DFT results

BaZnSbP in P4/nmm by r²SCAN+rVV10, from the optical spectrum => Drude plasma energy ħω_p 4.53 eV
Pd2BeAl in Fm-3m, wavelength: 633, thickness: 10 by PBEsol, from the optical spectrum => Drude plasma energy ħω_p 8.11 eV